First-principles data

r2SCAN gives a (010)-oriented surface of La₃Pt₂NiZnSn₂ (Amm2, No. 38) (19.4 Å film) an average nearest-neighbor distance of 2.829 Å, a film thickness t from the outermost nuclear positions of 17.94 Å and a smallest interatomic separation of 2.672 Å.
r2SCAN predicts that a (100)-oriented surface of HfGe₂BiO₈ (I4̄m2, No. 119) (3.4 Å film) has an average nearest-neighbor distance of 1.819 Å, a film thickness t from the outermost nuclear positions of 2.616 Å and a smallest interatomic separation of 1.752 Å.
r2SCAN predicts that a (100)-oriented surface of Mg₈In₃ (C2/m, No. 12) (14.4 Å film) has an average nearest-neighbor distance of 3.060 Å, a film thickness t from the outermost nuclear positions of 13.41 Å and a smallest interatomic separation of 2.966 Å.
r2SCAN gives a (010)-oriented surface of CoPt₂Ni₃ (Cm, No. 8) (7.9 Å film) an average nearest-neighbor distance of 2.478 Å, a film thickness t from the outermost nuclear positions of 6.603 Å and a smallest interatomic separation of 2.415 Å.
PBEsol predicts that a (101̄0)-oriented surface of CoO (P6₃mc, No. 186) (7.0 Å film) (remark: not the ground state) has an average nearest-neighbor distance of 1.859 Å, a film thickness t from the outermost nuclear positions of 6.215 Å and a smallest interatomic separation of 1.839 Å.
PBEsol gives a (110)-oriented surface of CrMnCoSi (F4̄3m, No. 216) (5.9 Å film) (remark: doubtful) an average nearest-neighbor distance of 2.388 Å, a film thickness t from the outermost nuclear positions of 4.103 Å and a smallest interatomic separation of 2.346 Å.
r2SCAN predicts that a (010)-oriented surface of Y₆Bi₃TeSe₂ (C2/m, No. 12) (19.2 Å film) has an average nearest-neighbor distance of 2.976 Å, a film thickness t from the outermost nuclear positions of 18.01 Å and a smallest interatomic separation of 2.857 Å.
r2SCAN gives the (110) surface of IrCoGe2 (Fm-3m) (6.3 Å film) an average nearest-neighbor distance of 2.540 Å, a film thickness t from the outermost nuclear positions of 4.528 Å and a smallest interatomic separation of 2.460 Å.
PBEsol gives a (111)-oriented surface of Co₃Ni (Pm3̄m, No. 221) (6.0 Å film) an average nearest-neighbor distance of 2.419 Å, a film thickness t from the outermost nuclear positions of 3.960 Å and a smallest interatomic separation of 2.416 Å.
r2SCAN predicts that a (112̄0)-oriented surface of TiCrC (R3m, No. 160) (10.3 Å film) has an average nearest-neighbor distance of 1.962 Å, a film thickness t from the outermost nuclear positions of 9.028 Å and a smallest interatomic separation of 1.854 Å.
r2SCAN predicts that the (0001) surface of Pd3Te2 (R32) (5.3 Å film) has an average nearest-neighbor distance of 2.674 Å, a film thickness t from the outermost nuclear positions of 2.899 Å and a smallest interatomic separation of 2.673 Å.
r2SCAN gives a (110)-oriented surface of Tl₂RuCl₂Br₄ (C2/m, No. 12) (22.6 Å film) an average nearest-neighbor distance of 2.624 Å, a film thickness t from the outermost nuclear positions of 20.56 Å and a smallest interatomic separation of 2.290 Å.
r2SCAN predicts that a (101̄0)-oriented surface of TaIrRh (P6₃/mmc, No. 194) (15.2 Å film) has an average nearest-neighbor distance of 2.548 Å, a film thickness t from the outermost nuclear positions of 13.74 Å and a smallest interatomic separation of 2.375 Å.
PBEsol gives a (010)-oriented surface of BaCaHgBi₂ (Cmc2₁, No. 36) (9.3 Å film) an average nearest-neighbor distance of 3.087 Å, a film thickness t from the outermost nuclear positions of 6.979 Å and a smallest interatomic separation of 2.908 Å.
r2SCAN predicts that a (0001)-oriented surface of Sc₃Rh₂ (P3̄m1, No. 164) (16.6 Å film) has an average nearest-neighbor distance of 2.741 Å, a film thickness t from the outermost nuclear positions of 14.91 Å and a smallest interatomic separation of 2.717 Å.
HSE06 predicts that a (110)-oriented surface of BaMgGe (P2₁3, No. 198) (15.3 Å film) has an average nearest-neighbor distance of 2.852 Å, a film thickness t from the outermost nuclear positions of 14.23 Å and a smallest interatomic separation of 2.542 Å.
r2SCAN predicts that a (112̄0)-oriented surface of CaMgCu₂P₂ (P3̄m1, No. 164) (3.9 Å film) has an average nearest-neighbor distance of 2.456 Å, a film thickness t from the outermost nuclear positions of 2.677 Å and a smallest interatomic separation of 2.330 Å.
HSE06 predicts that a (112̄0)-oriented surface of MgLaCuP₂ (P3m1, No. 156) (4.1 Å film) has an average nearest-neighbor distance of 2.475 Å, a film thickness t from the outermost nuclear positions of 2.099 Å and a smallest interatomic separation of 2.344 Å.
r2SCAN predicts that a (110)-oriented surface of Y₃CuZn₂ (P4/mmm, No. 123) (9.8 Å film) has an average nearest-neighbor distance of 2.905 Å, a film thickness t from the outermost nuclear positions of 7.560 Å and a smallest interatomic separation of 2.803 Å.
r2SCAN predicts that a (110)-oriented surface of Mo₄Rh₅Zn (P4/mmm, No. 123) (5.8 Å film) has an average nearest-neighbor distance of 2.632 Å, a film thickness t from the outermost nuclear positions of 4.298 Å and a smallest interatomic separation of 2.570 Å.
HSE06 predicts that a (001)-oriented surface of Li₂O (P4₂/mnm, No. 136) (4.6 Å film) has an average nearest-neighbor distance of 1.782 Å, a film thickness t from the outermost nuclear positions of 2.916 Å and a smallest interatomic separation of 1.743 Å.
r2SCAN gives the (11-20) surface of Ti3Ru4Zn (R-3m) (10.7 Å film) an average nearest-neighbor distance of 2.553 Å, a film thickness t from the outermost nuclear positions of 8.830 Å and a smallest interatomic separation of 2.480 Å.
r2SCAN gives a (100)-oriented surface of HfCuGeSi (P4/nmm, No. 129) (11.1 Å film) an average nearest-neighbor distance of 2.492 Å, a film thickness t from the outermost nuclear positions of 9.433 Å and a smallest interatomic separation of 2.239 Å.
r2SCAN predicts that a (112̄0)-oriented surface of Pd₂AuAgSn₄ (P3̄m1, No. 164) (10.4 Å film) has an average nearest-neighbor distance of 2.689 Å, a film thickness t from the outermost nuclear positions of 8.406 Å and a smallest interatomic separation of 2.608 Å.